formula	symmetry	case	functional	energy in PBEsol above the mixture of its competing phases [meV per atom]
Ni3CdZn2	P4/mmm	compare: mixture	PBEsol against the same mixture	21
trigonal rhodium iridium boride (RhIr3B)	P3m1	compare: mixture	PBEsol against the same mixture	67
rhombohedral lithium palladium fluoride (LiPdF2)	R-3m	compare: mixture	PBEsol against the same mixture	-17
tetragonal tantalum vanadium hydride (TaVH3)	P4/nmm	compare: mixture	PBEsol against the same mixture	14
cubic calcium zirconium hexafluoride	Fm-3m	compare: mixture	PBEsol against the same mixture	-4
half-Heusler TiPdSb	-	compare: mixture	PBEsol against the same mixture	97
tetragonal barium ruthenium antimonide (BaRu2Sb2)	I4/mmm	compare: mixture	PBEsol against the same mixture	60
orthorhombic rhodium arsenide (Rh4As)	Cmmm	compare: mixture	PBEsol against the same mixture	195
LiSn3	F-43m	compare: mixture	PBEsol against the same mixture	75
hexagonal Ti2B2O	P-6m2	compare: mixture	PBEsol against the same mixture	68
tetragonal yttrium dicarbide	-	compare: mixture	PBEsol against the same mixture	72
tetragonal tantalum beryllium boride (TaBe2B2)	I4/mmm	compare: mixture	PBEsol against the same mixture	32